Calculated properties

With a mean-field microkinetic model on RPBE//rev-vdW-DF2 (worse than guessing on published processes), we obtain for thermal ALD of Ru on Ru(10-11) from Ru(cymene)(chd), then O2, then H2 (doses: 10 Pa for 2 s then 100 Pa for 10 s then 100 Pa for 10 s, with 5 s purges, chd: 1,3-cyclohexadiene, cymene: p-cymene) (remark: this model missed its lab check; the model has no sink for the precursor's carbon, so any that stays limits growth; saturation is unsure, as dense layers rebuild the surface; no growth of Ru; that may be false, as this functional puts deposition too far uphill) a net Ru GPC at 100 °C of 0.00 atoms/nm² and a net Ru GPC at 200 °C of 0.00 atoms/nm².